Computed values

Compound & System & Theory & Remark & Φ_bare [eV] \\
\hline
bare Co(0001) surface & ordered monolayer of the phosphonic acid C10H6F17O3P (R-PO(OH)2 → RPO3* + H2, R = 1H,1H,2H,2H-perfluorodecyl), molecular coverage 3.81 nm⁻², 2 per periodic cell & optB88-vdW on rev-vdW-DF2 geometries & not checked against measurements; noisy by about 0.05 eV & 5.24 \\
bare Ti(0001) surface & ordered monolayer of the thiol C4H10S (R-SH → RS* + ½ H2, R = butyl), molecular coverage 5.39 nm⁻², 2 per periodic cell & r²SCAN+rVV10 on rev-vdW-DF2 geometries & not checked against measurements; r2SCAN+rVV10's magnetism here may be an artefact & 4.63 \\
bare RuO2(110) & ordered monolayer of the phosphonic acid C18H39O3P (R-PO(OH)2 → RPO3H* + H*, R = octadecyl, H* on a surface anion), 2.55 molecules per nm², 1 per cell & optB88-vdW on rev-vdW-DF2 geometries & not checked against measurements; r2SCAN+rVV10's magnetism here may be an artefact; noisy by about 0.05 eV & 5.75 \\
unfunctionalized ZrN(100) & ordered monolayer of the amine C6H7N (R-NH2 → RNH2*, R = phenyl), molecular coverage 3.18 nm⁻², 1 per periodic cell & optB88-vdW on rev-vdW-DF2 geometries & not checked against measurements; noisy by about 0.05 eV & 2.70 \\
bare Al(111) surface & ordered monolayer of the amine C8H19N (R-NH2 → RNH2*, R = octyl), molecular coverage 4.84 nm⁻², 1 per periodic cell & r²SCAN+rVV10 on rev-vdW-DF2 geometries & not checked against measurements & 4.21 \\
bare WC(0001), ending in W & ordered monolayer of the carboxylic acid C11H5F17O2 (R-COOH → RCOO* + ½ H2, R = 1H,1H,2H,2H-perfluorodecyl), molecular coverage 3.42 nm⁻², 1 per periodic cell & optB88-vdW on rev-vdW-DF2 geometries & not checked against measurements; noisy by about 0.05 eV & 5.07 \\
bare Ir(111) surface & ordered monolayer of the alkyne C12H5F17 (R-C≡CH → RCC* + ½ H2, R = 1H,1H,2H,2H-perfluorodecyl), molecular coverage 2.24 nm⁻², 1 per periodic cell & optB88-vdW on rev-vdW-DF2 geometries & not checked against measurements; noisy by about 0.05 eV & 5.77 \\
bare Cu(110) surface & ordered monolayer of the thiol C6H6S (R-SH → RS* + ½ H2, R = phenyl), molecular coverage 4.46 nm⁻², 2 per periodic cell & optB88-vdW on rev-vdW-DF2 geometries & not checked against measurements; noisy by about 0.05 eV & 4.74 \\
bare Pt(111) surface & ordered monolayer of the phosphonic acid C6H6F9O3P (R-PO(OH)2 → RPO3H* + ½ H2, R = 1H,1H,2H,2H-perfluorohexyl), molecular coverage 2.5 nm⁻², 1 per periodic cell & optB88-vdW on rev-vdW-DF2 geometries & not checked against measurements; noisy by about 0.05 eV & 5.98 \\
bare Ag(111) surface & ordered monolayer of the phosphonic acid C6H6F9O3P (R-PO(OH)2 → RPO3H* + ½ H2, R = 1H,1H,2H,2H-perfluorohexyl), molecular coverage 2.32 nm⁻², 1 per periodic cell & optB88-vdW on rev-vdW-DF2 geometries & not checked against measurements; noisy by about 0.05 eV & 4.79 \\
bare Rh(111) surface & ordered monolayer of the phosphonic acid C6H2F5O3P (R-PO(OH)2 → RPO3H* + ½ H2, R = pentafluorophenyl), molecular coverage 2.68 nm⁻², 1 per periodic cell & optB88-vdW on rev-vdW-DF2 geometries & not checked against measurements; noisy by about 0.05 eV & 5.45 \\
bare tetragonal W2N(001), of the β-Mo2N type & ordered monolayer of the thiol C8H18S (R-SH → RS* + ½ H2, R = octyl), 5.46 molecules per nm², 1 per cell & r²SCAN+rVV10 on rev-vdW-DF2 geometries & not checked against measurements & 3.92 \\
bare Ni(111) surface & ordered monolayer of the phosphonic acid C12H11O3P (R-PO(OH)2 → RPO3H* + ½ H2, R = biphenyl-4-yl), molecular coverage 4.81 nm⁻², 2 per periodic cell & optB88-vdW on rev-vdW-DF2 geometries & not checked against measurements; noisy by about 0.05 eV & 5.39 \\
bare Ta(110) surface & ordered monolayer of the amine C12H27N (R-NH2 → RNH2*, R = dodecyl), molecular coverage 5.21 nm⁻², 2 per periodic cell & optB88-vdW on rev-vdW-DF2 geometries & not checked against measurements; noisy by about 0.05 eV & 4.99 \\
clean θ-TaN(0001) (Ta-terminated) & ordered monolayer of the phosphonic acid C4H11O3P (R-PO(OH)2 → RPO3H* + ½ H2, R = butyl), molecular coverage 4.48 nm⁻², 1 per periodic cell & rev-vdW-DF2 & not checked against measurements & 5.30 \\
bare NiAl(110) & ordered monolayer of the carboxylic acid C13H23F3O2 (R-COOH → RCOO* + ½ H2, R = 12,12,12-trifluorododecyl), 2.89 molecules per nm², 1 per cell & optB88-vdW on rev-vdW-DF2 geometries & not checked against measurements; noisy by about 0.05 eV & 4.90 \\